Computed values

crystal  symmetry  method  remark  enthalpy of mixing ΔH_mix from the Pmmn end members K3AuGe4 and K3AuSi4 [meV per atom]
K6Au2Si3Ge5  Pm  optB88-vdW  doubtful: it includes the strain energy of another functional's geometry  7.003